When Sr2BiAlS5 (Cmc21) is calculated with r²SCAN, the rms displacement along one axis at 0 K (Sr) is 0.046 Å, the rms displacement along one axis at 0 K (Bi) is 0.035 Å, the rms displacement along one axis at 0 K (Al) is 0.052 Å and the rms displacement along one axis at 0 K (S) is 0.055 Å.
We ran r²SCAN on the V_Al-F_O complex in rhombohedral LaAlO3 (R-3c) (remark: the host may rearrange around F_O–v_Al(0); a level of F_O–v_Al may be missing) and found that its metastable transition level above valence band (0/-1) is 0.09 eV.
We ran r²SCAN on 197Au Mössbauer spectroscopy of Sr2Pd2Au (Immm) and found that its quadrupole splitting (Au) is 3.28 mm/s, its field gradient Vzz (Au) is 27.0 ×10²¹ V/m² and its field gradient's asymmetry (Au) is 0.97.
We ran r²SCAN+SOC on Mo13Cr3 (Amm2) and found that its magnetic anisotropy constant is 0.015 MJ/m³ and its magnetic anisotropy energy is 0.0075 meV per magnetic atom.
When Y2MnAlC (P4/mmm) is calculated with r²SCAN, the Neel temperature is 610 K, the mean field temperature is 1110 K and the magnon bandwidth is 243 meV.
We ran r²SCAN on the GaN(000-1)–NbN interface and found that its interface energy is 0.38 J/m².
When hole carriers in 33R-SiC (R3m) is calculated with r²SCAN+SOC, the Seebeck coefficient at 900 K (doping 1e+18 per cm³) is 743 μV/K, the Seebeck coefficient at 900 K (doping 1e+19 per cm³) is 545 μV/K and the Seebeck coefficient at 900 K (doping 1e+21 per cm³) is 161 μV/K.
We ran r²SCAN+SOC on Cu4FeSe4 (I-42m) and found that its orbital moments (spins along c, Fe) is 0.060 μB and its orbital moments (spins along a, Fe) is 0.055 μB.